Computed values

compound  space group  case  functional  remark  isotropic hyperfine coupling constant of ⁶⁷Zn [MHz]  axial hyperfine parameter b(⁶⁷Zn) (where A∥ = a + 2b) [MHz]
wurtzite ZnO  P63mc  Cr on Zn's site, charge +1, spin 3/2, about Cs symmetry, nucleus: Zn with 4 O at 1.96 to 2.04 Å, 3.28 Å from the atom with the most spin, mean of 3 alike  r2SCAN on HSE06 geometries  the isotropic part lacks core polarization  3.39  0.19
gallium(III) nitride (GaN)  -  Fe(Ga)-Zn(Ga), charge -1, spin 5/2, about Cs symmetry, nucleus: Zn with 4 N at 2.02 to 2.03 Å, part of the defect, 3.17 Å from the atom with the most spin  HSE  the isotropic part lacks core polarization  0.88  0.33